DFT results

Q: What does transition-state theory on optB88-vdW//r2SCAN+rVV10 give for the reaction [C5H7O2]* + Ru(cymene)(chd) → [C5H7O2]Ru(cymene)* + chd (Ru(cymene)(chd) = (1,3-cyclohexadiene)(p-cymene)ruthenium) at a full inhibitor layer of acetylacetone (enol) (bound by Hacac + NH2* → C5H7O2* + NH3; 3.4 per nm²), less one molecule per cell, on amorphous Si3N4 with surface densities of 4.3 NH2 and 4.3 NH per nm² (1.16 nm² supercell, gas pressure 10 Pa) (remark: not checked against measurements; from a constrained structure, not a true saddle; its edge-sharing tetrahedra may be unusually reactive; one patch of a glass that a learned potential made; the products lie above the transition state; the slab has a lower form; with estimated vibrations)?
A: The log10 of the reaction probability per collision (250 °C) is -20.0.

Task: estimate the r2SCAN-D4//ωB97X-D3(BJ) result for dissociative electron ionisation of an isolated AlH3(AsH3) molecule into AlH3⁺, neutral AsH3 and 2 outgoing electrons (remark: not checked against measurements).
Answer: thermochemical threshold energy at 0 K 10.67 eV

Task: estimate the RPBE result for O segregated to the Σ75 (3 -4 0)/(2 -11 10) asymmetric grain boundary (52.2°) in fcc Rh (lowest arrangement found, 5.54 solute atoms per nm²) (remark: not checked against measurements; the solute changed the boundary's structure).
Answer: segregation energy from its most stable site in bulk Rh (negative if bound) (mean per solute atom) -1.81 eV

Task: estimate the PBE0-D3(BJ)//ωB97X-D3(BJ) result for the gas-phase dissociative ionization e⁻ + Pt(CO)2(OH2) → Pt(CO)(OH2)⁺ + CO + 2 e⁻ (remark: not checked against measurements).
Answer: thermochemical threshold energy at 0 K 9.18 eV

Q: What does r2SCAN+rVV10 give for SrTiO3 perovskite (2 Ga_Ti + 1 O vacancy per 4 f.u.) (lowest arrangement found, stress-free, space group Amm2) (remark: not checked against measurements)?
A: The largest displacement of O from its ideal site is 0.52 Å.

Q: What does rev-vdW-DF2 give for the surface reaction CO* → C* + O* over the Al-terminated (110) plane of Al3Ta (remark: this method missed its lab check)?
A: The activation barrier from the adsorbed reactant is 0.78 eV and the energy of the transition state relative to the gas-phase reactant is -0.18 eV.

Q: What does ωB97M-V//r2SCAN+rVV10 give for atomic F on the bare (-111) surface of monoclinic HfO2 (surface coverage 0.76 /nm²) (remark: not checked against measurements)?
A: The adsorption energy (negative if bound) is -3.03 eV and the adsorption energy (against half a free F2 molecule) is -2.21 eV.

Q: What does harmonic transition-state theory on rev-vdW-DF2 give for the surface reaction SiH2I2(ads) → SiHI2(ads) + H(ads) on C49-TiSi2(021) with Si termination (lattice parameters a < c < b) (remark: this method missed its lab check on barriers; the surface itself rearranges; it probably has a faster way to split; the saddle is mainly another motion than the bond's breaking; further bonds break past the saddle)?
A: The log10 of the backward rate constant in s⁻¹ (300 °C, per site at unit coverages) is -0.2.

Task: estimate the DD-PBE0 result for the F dopant at the O site of amorphous In-Zn-O with cation ratio In:Zn = 5:1 (site-averaged) (remark: a learned potential made the glass; not checked against measurements; the sites that gave a value needn't be typical).
Answer: reaction energy of filling the O vacancy (negative if favourable) (from ½F2, charge +2 when empty and +1 when filled, Fermi level at the conduction band minimum) -4.18 eV and reaction energy of filling the O vacancy (negative if favourable) (from ½F2, charge 0 when empty and +1 when filled, Fermi level at the conduction band minimum) -4.78 eV

Task: estimate the r2SCAN ΔSCF on r2SCAN+rVV10 geometries result for a surface W atom (bonded to 10 W, and to O and N of the adsorbate; 0.1 Å above the adsorbate-free surface's top heavy atom) beside intact adsorbed NO on bare W(110) (coverage 0.88 per nm²) (remark: its lab check passed, but had no case like this; at best metastable, as a reacted form is lower).
Answer: core-level W 4f7/2 binding energy (from the Fermi level, calibrated to one measured line) 31.67 eV, core-level W 4f7/2 binding-energy shift (relative to the substrate's own line) 0.28 eV, initial-state part of the W 4f7/2 shift (relative to the substrate's own line) 0.37 eV and final-state (screening) part of the W 4f7/2 shift (relative to the substrate's own line) -0.09 eV

Q: What does DFT (PBEsol) give for wurtzite-structure GaN containing 16.7 at.% calcium and 16.7 at.% tin relative to total cations (fully relaxed Ga32Ca8Sn8N48 supercell, one special quasi-random structure) (remark: not checked against measurements; the gap is narrow, which makes responses unsure)?
A: The electromechanical coupling kt² is 3.9 %.

Q: What does CCSD(T)//PBE0-D3(BJ) give for the gas-phase reaction WCl5(NHtBu) → WCl5 + NHtBu (remark: not checked against measurements; spin-orbit coupling is treated only roughly)?
A: The bond dissociation enthalpy at 298 K is 220.6 kJ/mol.

Q: What does HSE06 on r2SCAN geometries give for an O atom (bonded to 1 Ga and 2 Zn; 3.91 Å from the defect) at interstitial H (charge -1; as a hydroxyl; nearest metals Zn at 2.3 Å, Zn at 2.6 Å, In at 2.9 Å, In at 3.0 Å and In at 3.3 Å) in reduced-density amorphous InGaZnO4 (ρ = 5.24 g cm⁻³) (remark: such values missed their lab check; a learned potential made the glass; metals trap two of the electrons, and in HSE06 such forms are almost never as stable as charge +1)?
A: The quadrupole coupling C_Q of ¹⁷O is 4.35 MHz.

Task: estimate the rev-vdW-DF2//r2SCAN+rVV10 result for the etch step *Ir + *Cl → IrCl(g) (the Ir is an adatom, and takes Cl from the terrace) on Ir(111) with 1.0 Cl/nm² on the terrace (periodic surface cell, 1.02 nm² in area) (remark: not checked against measurements; the open-shell product is less sure; the saddle may be that of another motion).
Answer: overall barrier (largest rise from any state to a later one, desorption included) 5.25 eV

Q: What does HSE06 on r2SCAN geometries give for InGaZnO4 (R3m) with Zr on 11.1% of the Ga sites (1.4×10²¹ cm⁻³) (crystal with Ga and Zn in separate layers, periodic array of neutral dopants, at the undoped r2SCAN lattice, no spin-orbit coupling) (remark: not checked against measurements)?
A: The Fermi level above the conduction band edge is 1.321 eV.

Task: estimate the optB86b-vdW on r2SCAN geometries result for vacancy-assisted Ga migration in orthorhombic Ni1 Si1 in Pnma, No. 62 (Si sublattice, paired with V_Si, lattice parameters b < a < c) (remark: not checked against measurements; an upper bound; activation energies built on it missed their lab check).
Answer: migration barrier (along [010]) 1.48 eV, upper bound on the migration barrier (in all three dimensions) 1.54 eV and top of the highest hop in which the guest moves (above the lowest guest-vacancy pair) 0.57 eV

Task: estimate the hybrid DFT (HSE06) result for a Si substitutional on N (Si(N)) in wurtzite AlN in P63mc, No. 186.
Answer: distance from the Si atom to its nearest neighbour, N (charge +5) 1.79 Å, displacement of the Si atom from the lattice site (charge +5) 1.52 Å, distance from the Si atom to its nearest neighbour, N (charge +2) 1.89 Å, displacement of the Si atom from the lattice site (charge +2) 0.57 Å, distance from the Si atom to its nearest neighbour, Al (charge +1) 2.26 Å and displacement of the Si atom from the lattice site (charge +1) 0.16 Å

Task: estimate the DFT (r2SCAN) result for cleavage fracture along a (111) sheet of H_i defects in cubic Al in Fm-3m, No. 225 (H areal density 1.61 nm⁻², i.e. 1 per 9 in-plane primitive cells, uncharged cell, interlayer spacing 2.30 Å at the cut) (remark: not checked against measurements).
Answer: change in the rigid work of separation per H atom (from the pure crystal's) -0.52 eV, peak traction (in rigid separation) 12.6 GPa and relative change in the peak traction (from the pure crystal's) -7.9 %

Task: estimate the r2SCAN+rVV10 result for acetylacetone (enol) adsorbed on a-Al2O3 (7.2 OH/nm²) (1.11 nm² of surface per supercell) (remark: one patch of a glass that a learned potential made; the slab has a lower form).
Answer: change in the cell's dipole moment on adsorption (positive if its positive end points outward) 0.49 e Å, zero-point correction to the adsorption energy 0.07 eV and harmonic entropy of adsorption (250 °C, 1 bar) -205 J/(mol K)

Task: estimate the transition-state theory on rev-vdW-DF2//r2SCAN+rVV10 result for the reaction C4H11O2Si* + H* → C4H10 + H2O2Si* at a full inhibitor layer of butyltrihydroxysilane (bound by Si(nBu)(OH)3 + H* → SiC4H11O2* + H2O; 2.8 per nm²) on a-SiO2 (4.1 OH/nm²) (1.45 nm² of surface per supercell) (remark: r2SCAN+rVV10 missed its lab check on layers' densities and losses; a higher saddle may lie on the way; one patch of a glass that a learned potential made; the slab has a lower form; with estimated vibrations).
Answer: log10 of the rate constant of the forward reaction in s⁻¹ (250 °C) -10.8

Q: What does RPBE on r2SCAN geometries give for migration of the Mn interstitial in cubic Ta in Im-3m, No. 229 (remark: not checked against measurements; a lower path may be missing)?
A: The solution energy at the highest saddle (against bulk Mn) is 3.16 eV.

Q: What does LAK + Boltzmann transport with a constant mean free path give for LaIr2Si2 in P4/nmm (r2SCAN structure) (remark: not checked against measurements)?
A: The transverse orbital magnetoresistance Δρ/ρ (averaged over three axes, with field times mean free path at 100 T nm) is 0.57 %, the transverse orbital magnetoresistance Δρ/ρ (averaged over three axes, with field times mean free path at 1000 T nm) is 22 %, the longitudinal orbital magnetoresistance Δρ/ρ (averaged over three axes, with field times mean free path at 100 T nm) is 0.18 % and the longitudinal orbital magnetoresistance Δρ/ρ (averaged over three axes, with field times mean free path at 1000 T nm) is 3.5 %.

Task: estimate the r2SCAN+rVV10//rev-vdW-DF2 result for the reaction (CH3)2NNH2* → N(CH3)2* + NH2* on Ru(0001) precovered with 1.9 (EtCp) per nm² (slab area 1.59 × 10⁻¹⁴ cm² per cell) (remark: the same calculation in rev-vdW-DF2 missed its lab check on clean surfaces' barriers; any barrier to entering the layer is left out).
Answer: energy of the transition state relative to the gas-phase reactant -0.99 eV

Task: estimate the hybrid DFT (HSE06) result for a Ge-vacancy complex (Ge(Si)–V(Si)) in diamond cubic Si (total magnetic moment 1 μB for q = -1 and 0 μB for q = -2, metastable configuration at q = -1).
Answer: mass-weighted displacement ΔQ between the charge states (-1/-2) 6.12 amu^½ Å and largest displacement of an atom between the charge states (-1/-2) 0.73 Å

Task: estimate the r2SCAN + Boltzmann transport result for tetragonal Al3 Os2 in I4/mmm, No. 139 (remark: this method missed its lab check).
Answer: electron mean free path at 295 K, as ρλ over the phonon-limited resistivity (along a) 12.3 nm, electron mean free path at 295 K, as ρλ over the phonon-limited resistivity (along c) 9.96 nm, current-weighted electron mean free path at 295 K (along a) 14.3 nm and current-weighted electron mean free path at 295 K (along c) 9.86 nm

Task: estimate the HSE06 (partly with r2SCAN force constants) + T-matrix and Boltzmann transport result for a Co substitutional on Ga (Co(Ga)) in zinc-blende GaP (q = -1, S = 3/2, without phonon–carrier scattering, n_def = 1×10²⁰ cm⁻³) (remark: the same calculation in r2SCAN missed its lab check on dopants that give free carriers; the defect's scattering is probably a little low; leaves out scattering by the defect's spin or reorientation; the change in the bonds probably reaches beyond the atoms calculated).
Answer: lattice thermal conductivity at 300 K (free paths limited by boundaries to 20 nm) 7.99 W/(m K), lattice thermal conductivity at 300 K (free paths limited by boundaries to 100 nm) 21.1 W/(m K) and lattice thermal conductivity at 300 K (free paths limited by boundaries to 1000 nm) 52.1 W/(m K)

Q: What does r2SCAN+rVV10 give for polar orthorhombic (Pca21) Hf0.5Zr0.5O2 with S on 3.12% of the anion sites (stress-free, one quasi-random Hf16Zr16O62S2 cell)?
A: The mean static permittivity (at fixed strain) is 23.9, the static permittivity along the long axis a (at fixed strain) is 21.3, the static permittivity along b (at fixed strain) is 25.2 and the static permittivity along the polar axis c (at fixed strain) is 25.2.

Q: What does ωB97X-D3(BJ) give for gaseous TeHI⁺ (doublet, cation of: hydridoiodotellurium)?
A: The Te-H distance is 1.659 Å, the Te-I distance is 2.558 Å and the H-Te-I angle is 95 degrees.

Task: estimate the RPBE//rev-vdW-DF2 result for bond cleavage in Ta(NH2)Br2* yielding Ta(NH2)Br* + Br* on ε-TaN(10-11) terminated by N atoms (remark: this method puts whole depositions too far uphill).
Answer: reaction energy (each species adsorbed separately) -0.68 eV

Q: What does RPBE ΔSCF on r2SCAN+rVV10 geometries give for a surface Co atom (bonded to 7 Si, and to Si of the adsorbate; 0.6 Å below the adsorbate-free surface's top heavy atom) beside intact adsorbed Si(OEt)4 on uncovered (111) face of CoSi2 with a terminal silicon–cobalt–silicon trilayer (at a coverage of 0.91/nm²) (remark: its lab check passed, but had no case like this)?
A: The core-level Co 2p3/2 binding-energy shift (relative to the substrate's own line) is 0.30 eV.

Task: estimate the LAK + Boltzmann transport with a constant mean free path result for cubic Be2 Nb1 in Fd-3m, No. 227 (DFT-r2SCAN optimised crystal structure) (remark: the same calculation in r2SCAN missed its lab check).
Answer: ordinary weak-field Hall coefficient at 295 K (negative if electron-like) 2.21 ×10⁻¹⁰ m³/C

Q: What does ωB97X-D3(BJ) give for gaseous HfHCl3⁻ (doublet, anion of: trichlorohydridohafnium)?
A: The zero-point energy is 0.229 eV, the lowest harmonic wavenumber is 61 cm-1 and the highest harmonic wavenumber is 1595 cm-1.